Simulation summary

## initially bare a-InGaZnO<sub>4</sub> with 6.0 HBr adsorbed per nm², 1.16 nm^2 surface supercell
r2SCAN+rVV10 results
remark: a rebuilt layer, which a real surface needn't reach; one patch of a glass that a learned potential made
E<sub>vac</sub>(modified) − E<sub>vac</sub>(unmodified), each relative to the potential deep in the slab: 0.22 eV

## hydroxylated m-HfO<sub>2</sub>(-111) slab with 2.3 singly coordinated and 2.3 bridge-bonded OH groups per nm² of surface, surface O atom (bonded to 3 Hf, and to Ti of the adsorbate; 1.2 Å below the adsorbate-free surface's top heavy atom) beside intact adsorbed TiF4, adsorbed at an areal density of 0.76/nm²
r2SCAN ΔSCF on r2SCAN+rVV10 geometries results
remark: its lab check passed, but had no case like this
BE(O 1s) relative to E<sub>vac</sub> of the surface prior to adsorption (single-line experimental calibration): 535.43 eV
ΔBE(O 1s) vs. the substrate peak: 0.23 eV
initial-state O 1s chemical shift referenced to the substrate signal: 0.14 eV
O 1s final-state shift vs. the substrate line: 0.09 eV

## cubic ZnS (F-43m) doped with Cl on 3.12% of the S sites (8.0×10²⁰ cm⁻³), neutral dopants in a periodic supercell, undoped r2SCAN lattice parameters, without SOC
DFT (r2SCAN) results
remark: not checked against measurements
ε<sub>F</sub> − ε<sub>c</sub> for rigid undoped-host bands at matched electron concentration: 1.010 eV
density of states at the Fermi energy for a rigid-band model of the pristine host with equal electron density: 2.2e+21 per eV per cm³

## HfSiO<sub>4</sub> (I4<sub>1</sub>/amd), Cu at the Hf position (Cu<sub>Hf</sub>), charge -2, spin 1/2, about C2v symmetry, nucleus: Cu with 4 O at 2.06 to 2.11 Å, part of the defect and with the most spin
r2SCAN on HSE06 geometries results
remark: not checked against measurements
⁶³Cu NQCC (eQV_zz/h): 122 MHz

## a-GaZnO (Ga:Zn = 1:2), Zn atom (bonded to 5 O; to 4 O without the defect; 3.82 Å from the defect) at interstitial H (charge -1; as H on metal; nearest metals Ga at 1.6 Å, Zn at 1.7 Å, Zn at 2.8 Å, Ga at 3.1 Å and Zn at 3.4 Å)
HSE06 on r2SCAN geometries results
remark: such values missed their lab check; a learned potential made the glass; usually not the lowest form at this charge; includes a lasting rearrangement of the glass
⁶⁷Zn quadrupolar coupling constant C_Q: 18.3 MHz

## (101) surface of α-cristobalite SiO<sub>2</sub> with 4.9 Q³ silanols/nm², band of the O-H stretch of OH bonded to Hf and Ti (one mode per cell) at the reacting site after the step Hf-O-H* + TiCl4 → Hf-O-TiCl3* + HCl (earlier: HfCl4 binds at O-H and loses Cl as HCl, then H2O replaces the grafted group's Cl with OH, releasing HCl (three times)), supercell cross-section 1.6 nm²
r2SCAN+rVV10 results
remark: such values missed their lab check in r2SCAN+rVV10; the product may have lower forms
harmonic normal-mode frequency: 3799 cm-1
fundamental frequency in the Morse oscillator model: 3611 cm-1
harmonic wavenumber after deuteration (H → D): 2766 cm-1

## (0001) face of 4H-SiC with one hydrogen atom bonded to every surface silicon atom, etch step (*C)SiF3 + HF(g) + H2O(g) → *CH + H2O(g) + SiF4(g) (HF breaking the last Si-C back bond, with H2O as the proton's relay; once the site has reacted with 2 HF), supercell cross-section 0.98 nm²
HSE06-D3(BJ)//r2SCAN+rVV10 results
remark: r2SCAN+rVV10 missed its lab check on barriers; a barrierless path may exist; a higher saddle may lie on the way; a lower path may exist; may include the relief of strain in an etched pit; on the hexagonally stacked one of this polytype's two terraces; the saddle covers only a later part of the step; the saddle covers only part of the step
reverse barrier height measured from the adsorbed product state: 4.33 eV

## adsorbed (CH3)2NNH2 on Me-amd-precovered (3.1 nm⁻²) Ru(0001), 1.59 nm² cell, Me-amd: N,N'-dimethylacetamidinate
r2SCAN+rVV10//rev-vdW-DF2 results
remark: the same calculation in rev-vdW-DF2 missed its lab check on clean surfaces
adsorption energy E<sub>ads</sub> (negative = bound): -0.62 eV

## cubic Y2O3 (Ia-3), Ge on Y's site, on the Y site with 6 O neighbours at a mean 2.28 Å, net spin 0 μB at charge +1 and 1 μB at charge 0
hybrid DFT (HSE06) results
remark: one charge is never the lowest (negative U); one vibration describes it poorly; the host also self-traps holes; such values missed their lab check
spectral width of the emission at T = 0 K (h⁺ capture, initial q = 0): 0.46 eV

## 4H-SiC (P63mc) with Be on 2.78% of the Si sites (1.3×10²¹ cm⁻³), periodic array of neutral dopants, site beside 4 C (hexagonal), at the undoped r2SCAN lattice, site symmetry 3m
DFT (r2SCAN) results
remark: the same calculation in HSE06 missed its lab check; another form is close in energy, and other methods may prefer it
rigid-band optical mass change on switching on spin-orbit coupling (undoped host at the same hole concentration): 0.0 %

## wurtzite Zn0.67Mg0.33O with In on 12.5% of the cation sites and compensating vacancies on 6.25% of the cation sites, stress-free, one quasi-random Zn23Mg16In6O48 cell, lowest unconstrained path found for polarization reversal in 48 formula units
r2SCAN+rVV10 results
remark: not checked against measurements; the path passes a structure below both polar states
energy barrier for polarization reversal: 2.2 meV per formula unit

## one Ti adatom on the Au(111) surface biaxially compressed by 3%
DFT-PBEsol results
remark: the same calculation in r2SCAN+rVV10 missed its lab check on metal adatoms; the adatom is metastable, as it's lower once it enters or rearranges the surface
E<sub>b</sub> of the adatom relative to the free atom (negative = bound): -4.249 eV